DFT results

C7H7BrN2O (P-1)
functional: r2SCAN+D3(BJ)
bulk modulus: 13 GPa